Computed values

According to DFT (r2SCAN), Ti2Ge3Si (Pmma) (at 300 K) has a median free path (heat carriers) of 43 nm, a median speed (heat carriers) of 3.2 km/s and a median lifetime (heat carriers) of 12 ps.
According to DFT (r2SCAN), rhombohedral Ba3Pt2O9 (R-3c) (at 300 K) has a median free path (heat carriers) of 14 nm, a median speed (heat carriers) of 2.0 km/s and a median lifetime (heat carriers) of 7.4 ps.